| crystal | system | theory | minimum In–C bond length [angstrom] | longest In–C bond length [angstrom] | d(In–O_surf) [angstrom] | height h above the top non-H atom of the adsorbate-free slab [angstrom] |
|---|---|---|---|---|---|---|
| α-quartz SiO₂(10-10) with 7.6 vicinal silanols per nm² | In atom (bonded to 3 C, and to O of the surface) of intact adsorbed InMe3, areal coverage of 0.76 per square nanometer | r2SCAN+rVV10 | 2.17 | 2.19 | 2.38 | 2.3 |